MoNOF₇ in No. 2; BSE on r2SCAN; linear dichroism of the N K edge 25.51 Mb; depth of the N K edge's first peak under the conduction band by the Bethe-Salpeter equation 8.0 eV
(NF₃)(CF₄) in No. 14; BSE on r2SCAN; linear dichroism of the N K edge 12.91 Mb; depth of the N K edge's first peak under the conduction band by the Bethe-Salpeter equation 9.7 eV
NF3 in P213; BSE on r2SCAN; linear dichroism of the N K edge 0.00 Mb; depth of the N K edge's first peak under the conduction band by the Bethe-Salpeter equation 9.7 eV